Compound	Method	Longest Al-C bond length in the adsorbate [Å]	Maximum C-C bond length within the adsorbate [Å]
Al(N(CH3)2)Cp adsorbed on Al-terminated D023-ZrAl3(110)	rev-vdW-DF2	2.51	1.46